First-principles data

[PBEsol] Zn20Fe2Ti in Fd-3m: average DOS within approximately ±0.4 eV of the Fermi level = 0.327 states/eV per atom, G_H = 63.84 GPa, isotropic Young's modulus in the Voigt–Reuss–Hill (VRH) scheme = 161.8 GPa, second-order elastic constant C11 = 192.2 GPa, second-order elastic constant C12 = 77.55 GPa, second-order elastic constant C44 = 68.60 GPa
[HISS] TiSiO4, (010) film, about 9 Å thick (on the ordered crystal's own axes), with S for the outermost O: calculated min. direct gap = 2.133 eV